Simulation summary

## Mg4SiGeO8 (F-43m), +1.5% biaxial strain in the (001) plane, other dimensions held
HSE06+BSE results
BSE refractive index at 589 nm: 1.797